crystal  space group  system  theory  remark  result
MgZnSSe  Pm  +0.8% biaxial strain in the (001) plane  DFT (LDA)  -  energy relative to the unstrained structure 0.956 meV atom⁻¹; average in-plane normal stress (+ tensile, − compressive) 0.932 GPa
ordered ZrI₂.₅Cl₀.₅  Amm2, #38  -  vdW-DF3-opt2  -  computed band-gap energy 0.0 eV
SrPd₂Si₂  P4/nmm, #129  -  r2SCAN+D3(BJ)-ATM  -  electronic DOS in a window of about ±0.2 eV centered on the Fermi energy 0.426 states/eV per atom
Sc₃Au₂Cu  P3̄m1, #164  -  MACE-MPA-0 (machine-learned potential)  without LO-TO splitting  highest phonon wavenumber at q = 0 (without LO–TO splitting) 184 1/cm
tetragonal zircon BiVO₄  I4₁/amd, #141  +2.25% uniaxial deformation along [001]  DFT (LDA)  -  energy relative to the unstrained structure 4.844 meV atom⁻¹; uniaxial tensile stress (negative in compression) 4.974 GPa
NpCo₂Ge₂  I4/mmm, #139  -  PET-OMat-S (machine-learned potential)  -  average volume per atom 16 Å^3/atom
U₂Nb  P6/mmm, #191  -  LAK  -  average volume per atom 20 Å^3/atom
ordered Cs₀.₅K₁.₅S  P4̄m2, #115  -  SevenNet-0 (machine-learned potential)  -  K0 16 GPa
Y₂O₂Te  I4/mmm, #139  -1% biaxial strain parallel to (110)  vdW-DF-cx  -  average volume per atom 18 Å^3/atom
RbHg₂ScTe₄  I222, #23  -  DFT (r2SCAN)  -  hole effective mass mh* harmonically averaged over directions 1.636 m₀
YNbSe₄  I4₁/a, #88  under an applied pressure of 4 GPa  DFT (PBEsol)  -  average volume per atom 24 Å^3/atom
Cs₃GaF₆  I4/mmm, #139  -  SevenNet-l3i5+D3(BJ) (machine-learned potential)  -  heat of formation -2.8 eV atom⁻¹